compound & system & functional & remark & result \\
\hline
bare non-crystalline Al₂O₃ & Al atom (bonded to 2 C and Cl, and to O of the surface) of intact adsorbed AlMe2Cl, at a coverage of 0.90/nm² & HSE06 ΔSCF on r2SCAN+rVV10 geometries & not checked against measurements; one small patch, and a learned potential made the glass; at best metastable, as a reacted form is lower & Al 2p3/2 core-level shift (CLS) referenced to Al coordinated by 2 C and Cl in the free AlMe2Cl molecule -1.33 eV \\
bare RuAl(110) & surface Al atom (bonded to 6 Ru and 2 Al, and to O of the adsorbate; 0.1 Å above the adsorbate-free surface's top heavy atom) beside intact adsorbed acetic acid, coverage 1.00 per nm² & r2SCAN ΔSCF on r2SCAN+rVV10 geometries & its lab check passed, but had no case like this & Al 2p3/2 CLS relative to the substrate component 0.68 eV; initial-state component of the Al 2p3/2 binding energy shift with respect to the substrate line 0.75 eV; relaxation contribution to the Al 2p3/2 chemical shift with respect to the substrate peak -0.07 eV \\